Q: What does DD-RSH-CAM give for the point defect Cr_i in rhombohedral germanium monotelluride?
A: The shortest Cr–Te bond length, q = +2 is 2.76 Å and the shortest Cr–Te bond length, q = +1 is 2.75 Å.